Crystal & System & Theory & Remark & Energy of the molecule beside the bond before it reacts (relative to the free gas and the empty glass) [eV] \\
\hline
amorphous SiCN:H dielectric whose H atomic fraction is 39% (represented by Si$_{36}$N$_{22}$C$_{28}$H$_{54}$) & reaction Si-CH3 + HF → Si-F + CH4 of one molecule with one Si-CH3 bond, single site chosen for a low-energy product: bond length 1.85 Å, Si under attack with 2 N and 2 C neighbors, departing C with 3 H and 1 Si neighbors and angles to the bond of 108°, 110° and 114° & rev-vdW-DF2 on r2SCAN+rVV10 geometries & not checked against measurements; the glass is a bond-switching model & -0.03 \\
porous carbon-doped oxide (SiCOH) with a methyl-to-silicon ratio of 2:3 (Si$_{27}$C$_{18}$O$_{45}$H$_{54}$ supercell) & reaction Si-CH3 + H2O → Si-OH + CH4 of one molecule with one Si-CH3 bond, 1.84 Å bond selected for a low-energy activated complex, first shell of 3 O and 1 C for the attacked Si, 3 H and 1 Si for the leaving C, Si–C–neighbor angles 110°, 111°, 111° & r2SCAN+rVV10 & not checked against measurements; the glass is a bond-switching model; includes a lasting rearrangement of the glass & -0.37 \\